{"compound": "InZnLa2", "space_group": "Pmm2", "method": "DFT-HSE06", "minimum optical phonon frequency ω_min at the Γ point (imaginary modes negative) [cm^-1]": 24.05}
{"compound": "Pt2Sn2S3Se5", "space_group": "Pm", "method": "r²SCAN+rVV10", "bulk modulus [GPa]": 35}
{"compound": "SnF3", "space_group": "Fm-3m", "method": "PET-MAD-S 1.6 (machine-learned potential)", "formation enthalpy [eV/atom]": -2.6}
{"compound": "Pb2Mn", "space_group": "I4/mcm", "system": "+4.5% shear, axes [110] and [001]", "method": "optB86b-vdW", "electronic DOS in a window of about ±0.2 eV centered on the Fermi energy [states/eV per atom]": 0.707, "maximum site-projected spin moment [Bohr magnetons]": 3.578}
{"compound": "B4 zinc monoxide", "system": "(10-10) in-plane biaxial strain of -3%, no out-of-plane cell relaxation", "method": "DFT-r2SCAN", "minimum optical phonon frequency ω_min at the Γ point (imaginary modes negative) [cm^-1]": 80.07}
{"compound": "In2GaAsBi2", "space_group": "Cm", "method": "DFT-PBEsol", "formation enthalpy [eV/atom]": 0.0}
{"compound": "Pt2SrBaGe6", "space_group": "Amm2", "method": "PBEsol+U", "electronic DOS in a window of about ±0.2 eV centered on the Fermi energy [states/eV per atom]": 0.320}
{"compound": "RuTa5", "space_group": "C2/m", "system": "+1.5% [010] uniaxial strain", "method": "DFT-PBEsol", "electronic DOS in a window of about ±0.2 eV centered on the Fermi energy [states/eV per atom]": 0.664, "energy relative to the unstrained structure [meV per atom]": 2.671, "uniaxial stress (tension positive) [GPa]": 3.435}
{"compound": "CaBr2 (calcium dibromide)", "space_group": "Fm-3m", "method": "DFT-PBEsol", "calculated band gap [eV]": 3.7}
{"compound": "HfRb2IBr5", "space_group": "I4mm", "method": "PET-OMAD-S (machine-learned potential)", "remark": "without LO-TO splitting", "highest phonon wavenumber at q = 0 (without LO–TO splitting) [cm^-1]": 196}
{"compound": "Sc2GeTe", "space_group": "P63/mmc", "method": "DFT (LDA)", "remark": "doubtful: it includes the strain energy of another functional's geometry", "formation enthalpy [eV/atom]": -1.1}
{"compound": "CaIrO3-type magnesium metagermanate", "system": "-2% isotropic strain within the (010) plane", "method": "DFT-r2SCAN", "cell length a [Å]": 2.753, "cell length b [Å]": 9.422, "lattice constant c [Å]": 6.792, "density [g/cm³]": 5.463, "average nearest-neighbor distance [Å]": 1.913, "shortest Ge–X distance (X in the first shell) [Å]": 1.872, "experimental value": "unstrained MgGeO3 (ilmenite, R-3): density = 4.97 g/cm³"}
{"compound": "AuLuSi", "space_group": "P63/mmc", "method": "r²SCAN+D3(BJ)", "remark": "doubtful", "electronic DOS in a window of about ±0.2 eV centered on the Fermi energy [states/eV per atom]": 0.305}
{"compound": "AlSiSe", "space_group": "R-3m", "method": "r²SCAN+rVV10", "directional harmonic mean hole mass ⟨1/mh*⟩⁻¹ [mₑ]": 0.406}
{"compound": "GaAgHf", "space_group": "P-6m2", "method": "PET-OMat-S (machine-learned potential)", "formation enthalpy [eV/atom]": -0.3}
{"compound": "GaAlMg2Li2O6", "space_group": "C2", "method": "optB86b-vdW", "calculated band gap [eV]": 4.3}
{"compound": "IrCsS2", "space_group": "P63/mmc", "method": "DFT (LDA)", "mean atomic volume [Å³ per atom]": 21}
{"compound": "AlBN2", "space_group": "R3m", "system": "1.5 GPa", "method": "DFT (LDA)", "calculated band gap [eV]": 3.1}
{"compound": "ZnAg2Sc3", "space_group": "P4/mmm", "system": "with the lattice vectors of Sc3Ni2Zn", "method": "DFT-HSE06", "remark": "without LO-TO splitting", "highest phonon wavenumber at q = 0 (without LO–TO splitting) [cm^-1]": 278}
{"compound": "ZnBeS2", "space_group": "P-4m2", "method": "DFT-PBEsol", "mean atomic volume [Å³ per atom]": 17}
{"compound": "SnRuCa", "space_group": "P4/nmm", "method": "DFT-PBEsol", "mean atomic volume [Å³ per atom]": 23}
{"compound": "PdPtFe2", "space_group": "P4/mmm", "system": "(001) in-plane biaxial strain of +2.4%, no out-of-plane cell relaxation", "method": "SevenNet-l3i5 (machine-learned potential)", "minimum optical phonon frequency ω_min at the Γ point (imaginary modes negative) [cm^-1]": -68.73}
{"compound": "NiF3", "space_group": "R-3c", "system": "on the lattice of PdF3", "method": "DFT-HSE06", "remark": "doubtful: it relaxed to a cell whose proportions differ from the given one's by over 8%", "electronic DOS in a window of about ±0.2 eV centered on the Fermi energy [states/eV per atom]": 0.133, "spin polarisation near the Fermi level [%]": 100, "maximum site-projected spin moment [Bohr magnetons]": 1.311}
{"compound": "Al2Zn6MgLi3", "space_group": "R3m", "method": "MACE-MPA-0 (machine-learned potential)", "mean atomic volume [Å³ per atom]": 16}